{"compound": "diamond cubic Si", "space_group": "Fd-3m", "system": "Ga on Si's site next to interstitial Li, in its lowest form at each charge", "method": "DD-r²SCAN", "algebraically smallest eigenvalue of Pij, the elastic dipole tensor, in the 0 charge state (positive if the crystal expands) [eV]": 5.0, "intermediate eigenvalue of the elastic dipole tensor in charge state 0 (positive for lattice expansion) [eV]": 5.0, "largest principal value of the elastic dipole tensor in charge state 0 (positive for lattice expansion) [eV]": 5.6}
{"compound": "appearance of Cl⁺ from gaseous IrFCl under electron impact (co-products: IrF + 2 e⁻)", "method": "CCSD(T)//ωB97X-D3(BJ)", "remark": "not checked against measurements; includes a large, rough spin-orbit shift", "0 K thermochemical threshold energy [eV]": 17.02}
{"compound": "gaseous triethoxyarsine (As(OEt)3)", "system": "As atom (bonded to 3 O), molecule in vacuo", "method": "PBEsol ΔSCF on r²SCAN+rVV10 geometries", "remark": "its lab check passed, but lacked some of these elements; its calibration, in a metal, may not carry over", "binding energy Eb of the arsenic 3d5/2 level with respect to the vacuum level on a scale anchored to one measured peak [eV]": 49.33}
{"compound": "N on S's site beside N on S's site in the same plane in free-standing monolayer 2H-MoS2", "method": "rev-vdW-DF2", "remark": "such values missed their lab check", "charge-state transition level (-1/-2) referenced to the VBM [eV]": 1.97, "charge-state transition level (-1/-2) under the CBM [eV]": -0.25, "vacuum-referenced (-1/-2) charge transition level [eV]": -4.19}
{"compound": "polar orthorhombic (Pca21) HfO2 with Cd on 3.12% of the cation sites and compensating vacancies on 1.56% of the O sites", "system": "stress-free, one quasi-random Hf31CdO63 cell, uniform polarization reversal with the polar and spacer layers swapping roles", "method": "r2SCAN", "remark": "the same calculation in r2SCAN+rVV10 missed its lab check; another path to the same state is lower; real films switch at far lower fields", "intrinsic coercive field from the maximum slope of the switching path, forward [MV/cm]": 15.9, "Ec,int from the path's maximum slope, backward direction [MV/cm]": 13.3}
{"compound": "gas-phase dissociative ionization e⁻ + GaMe2(iBu) → GaMe(iBu)⁺ + CH3 + 2 e⁻", "method": "PBE0-D3(BJ)//ωB97X-D3(BJ)", "remark": "not checked against measurements", "0 K thermochemical threshold energy [eV]": 8.74}
{"compound": "clean Ru(0001) surface versus an a-Al₂O₃ surface with 7.2 OH groups per nm²", "system": "initial uptake of bis(ethylcyclopentadienyl)ruthenium after the inhibitor (dimethylamino)trimethylsilane (100 Pa; a full layer wherever it stays), precursor gas at 10 Pa", "method": "transition-state theory on optB88-vdW//r²SCAN+rVV10 (no better than guessing on published processes)", "remark": "r2SCAN+rVV10 missed its lab check on sticking probabilities; first steps on ideal surfaces, not a film's selectivity; one patch of a glass that a learned potential made; the slab has a lower form; this approach missed its lab check on selectivity; uptake on Ru(0001) is rough", "log10(R_Ru(0001)/R_Al₂O₃) for uptake at 150 °C": 32.8}
{"compound": "GaN", "space_group": "P63mc", "system": "slip by 1/3[1-100] on (0001), in the glide set, under 3% tensile strain along the plane's normal, counting the work against that constant stress", "method": "PBEsol on r²SCAN geometries", "remark": "not checked against measurements", "unstable SFE with out-of-plane relaxation only [mJ/m²]": 1647, "γ-surface energy at the full slip vector, atoms relaxed only perpendicular to the slip plane [mJ/m²]": 36.8}
{"compound": "reaction Hdmap* → dmap* + H* on Al-terminated θ-CuAl2(001)", "system": "Hdmap: 1-dimethylamino-2-propanol, dmap: 1-dimethylamino-2-propoxide", "method": "rev-vdW-DF2", "remark": "not checked against measurements", "surface reaction energy ΔE, each adsorbate in its own cell [eV]": -1.27}
{"compound": "alpha-Al₂O₃", "system": "K hopping between interstitial positions, path: the lowest for long-range travel within one plane, charge +1", "method": "HSE06", "remark": "a rival form or path lies close; not checked against measurements", "lowest principal component of the activation elastic dipole tensor, transition state minus the orientation average of the ground state (positive if the crystal expands) [eV]": -13.9, "middle principal value of the elastic dipole difference between the transition state and the orientational average of the ground state, positive for expansion [eV]": -5.3, "maximum eigenvalue of the elastic dipole difference P_saddle − ⟨Pgs⟩, with ⟨ ⟩ the average over orientations (positive = expansive) [eV]": 11.8}
{"compound": "Co native oxide surface model: wurtzite CoO(0001), 5.7 OH/nm², all bridging", "system": "reaction [C6H5N]H* + Ru(EtCp)2 → [C6H5N]Ru(EtCp)* + EtCpH (Ru(EtCp)2 = bis(ethylcyclopentadienyl)ruthenium) at a full inhibitor layer of aniline (bound by aniline + OH* → C6H6N* + H2O; 3.6 per nm²), 1.40 nm² slab cell, gas phase at 10 Pa", "method": "transition-state theory on rev-vdW-DF2//r²SCAN+rVV10", "remark": "not checked against measurements; from a constrained structure, not a true saddle; this method nearly closes the oxide's gap; with estimated vibrations", "log10 k_fwd (k_fwd in s⁻¹, adsorbed reactant) at 250 °C": -37.7}
{"compound": "α-AlF₃", "space_group": "No. 167", "method": "rev-vdW-DF2", "energy change on transforming this structure into a Pm3̄m polymorph [eV per atom]": 0.012}
{"compound": "β-Ga2O3", "space_group": "C2/m", "system": "Pd on Ga's site, in its lowest form at each charge", "method": "HSE06", "remark": "the supercell may bias an open shell's anisotropy; not checked against measurements", "change in defect formation energy at -1.5% volumetric strain under hydrostatic deformation, charge state -1, Fermi level at the VBM [meV]": 153, "change in defect formation energy at +1.5% volumetric strain under hydrostatic deformation, charge state -1, Fermi level at the VBM [meV]": -152, "strain-induced shift in formation energy under -2% in-plane biaxial strain on (001), q = -1, EF = E_VBM [meV]": 293, "strain-induced shift in formation energy under +2% in-plane biaxial strain on (001), q = -1, EF = E_VBM [meV]": -427, "strain-induced shift in formation energy for charge state q = -1 with EF at the valence band maximum, uniaxial stress along [100], ε = -1% [meV]": 34, "strain-induced shift in formation energy for charge state q = -1 with EF at the valence band maximum, uniaxial stress along [100], ε = +1% [meV]": -37}
{"compound": "Si0.5Ge0.5(100)-(2×1), with one H on each dimer atom", "system": "reaction SiH4 → SiH3* + H* (opening one of the surface's Si-Ge bonds), 1.22 nm² cell, gas at 10 Pa", "method": "transition-state theory on HSE06-D3(BJ)//r²SCAN+rVV10", "remark": "r2SCAN+rVV10 missed its lab check on sticking probabilities; one random arrangement of the alloy; with estimated vibrations", "lg(r_net / s⁻¹) per site, competing pathways excluded, T = 150 °C": -19.3, "lg(r_net / s⁻¹) per site, competing pathways excluded, T = 250 °C": -15.0, "lg(r_net / s⁻¹) per site, competing pathways excluded, T = 350 °C": -12.2, "lg(r_net / s⁻¹) per site, competing pathways excluded, T = 450 °C": -10.1}
{"compound": "amorphous In-Ga-Zn oxide (In:Ga:Zn = 3:1:2)", "system": "In atom (neighbours O at 2.12, 2.16, 2.17, 2.22, 2.24 and 2.27 Å; nearest metal Zn at 3.23 Å; 4.0 Å from the defect) at interstitial H (charge 0; as H on metal; nearest metals Zn at 1.9 Å, In at 2.0 Å, Ga at 2.6 Å, In at 2.9 Å and Zn at 3.0 Å)", "method": "HSE06 on r²SCAN geometries", "remark": "a learned potential made the glass; the structure isn't a minimum in HSE06; this method's Ga and In couplings were 30 to 70% too small in two measured radicals; the isotropic part lacks core polarization; this form is never the stable one in HSE06", "¹¹⁵In isotropic hyperfine coupling constant [MHz]": -40.1, "weakest principal hyperfine coupling to the indium-115 nucleus [MHz]": -39.5, "second-strongest principal hyperfine coupling to the indium-115 nucleus [MHz]": -40.1, "¹¹⁵In HFCC (largest-magnitude principal component) [MHz]": -40.8}
{"compound": "gadolinium-doped wurtzite AlN (8.33% of cation sites)", "system": "(0001) thin film, in-plane biaxial strain -2%, one Al₄₄Gd₄N₄₈ quasirandom supercell, homogeneous ferroelectric switching along the path through the planar h-BN-like configuration", "method": "r²SCAN+rVV10", "half the switched polarization along c [μC/cm²]": 137.3, "mean anion shift relative to the cation sublattice [angstrom]": 1.249, "effective anion charge averaged over the switching path [e]": -2.92}
{"compound": "AlAs", "system": "Si atom occupying an As lattice site", "method": "r²SCAN with HSE06 band edges + a polaron self-interaction correction", "remark": "may be too deep; this method missed its lab check", "charge-state transition level (0/-1) referenced to the VBM [eV]": 0.57, "charge-state transition level (0/-1) under the CBM [eV]": 1.52}
{"compound": "Cu", "space_group": "No. 225", "system": "Mo-O pair (Mo on Cu's site and interstitial O), supercell, N_sites = 108", "method": "PBEsol on rescaled r²SCAN geometries", "remark": "not checked against measurements", "binding energy of the lowest-energy configuration found (positive = attractive) [eV]": 0.730}
{"compound": "junction of (111)-oriented fcc copper with (103)-oriented C11b-phase Re₂Al", "system": "sequence from the lowest layer up, 18:5 near-coincidence of surface cells, strains within 1.5%, 3° rotation between one crystal's close-packed rows and the next's", "method": "PBEsol", "remark": "the same calculation in r2SCAN missed its lab check; an idealized interface", "Wad (Re₂Al on Cu) [J m⁻²]": 3.69}
{"compound": "amorphous InZnO_x (In/Zn = 1/1)", "system": "O atom (bonded to 3 In and 1 Zn at 1.93 to 2.48 Å), non-defective cell, melt-quench realization 1", "method": "r2SCAN", "remark": "such values missed their lab check; a learned potential made the glass", "nuclear quadrupole coupling constant C_Q of ¹⁷O [MHz]": -2.05, "quadrupolar asymmetry parameter ηQ": 0.44}
{"compound": "clean MgO(100) slab", "system": "F atom (bonded to W; one of 2 alike) of intact adsorbed WF6, adsorbate coverage of 0.71 per nm²", "method": "HSE06 ΔSCF on r²SCAN+rVV10 geometries", "remark": "its lab check passed, but had no case like this; a bond of the surface opens; less sure, as electrons probably drifted into a level that the hole pulls down", "BE(F 1s) relative to E_vac of the surface prior to adsorption (single-line experimental calibration) [eV]": 689.89}
{"compound": "oxygen vacancy (V_O) in amorphous indium gallium oxide with In:Ga = 1:2", "system": "180-atom model no. 5", "method": "DD-PBE0 + transition-state theory with r²SCAN prefactors", "remark": "a learned potential made the glass; not checked against measurements; the highest saddle's energy is only estimated", "activation energy of the defect's diffusivity at charge +2, 100 to 400 °C [eV]": 1.18, "log10 of the diffusion pre-exponential factor D0 in cm²/s, charge state +2, 100 to 400 °C": -1.8}
{"compound": "Pt₃Ge₂", "space_group": "No. 63", "system": "relaxed using the r2SCAN functional, a the shortest axis and b the longest", "method": "r²SCAN + SOC", "ρ₀λ product along a (constant mean free path approximation) [×10⁻¹⁶ Ω m²]": 9.73, "ρ₀λ product along b (constant mean free path approximation) [×10⁻¹⁶ Ω m²]": 17.8, "ρλ along the c axis at constant λ [×10⁻¹⁶ Ω m²]": 17.6, "resistivity × mean free path (constant MFP, based on direction-averaged conductivity) [×10⁻¹⁶ Ω m²]": 13.9}
{"compound": "monoclinic HfO2", "space_group": "P21/c", "system": "interstitial Ta, net spin 1 μB at charge 0 and 0 μB at charge -1", "method": "DD-r²SCAN", "total mass-weighted distortion ΔQ (0/-1) [amu^½ Å]": 2.05, "maximum atomic displacement between charge states 0 and -1 [angstrom]": 0.10}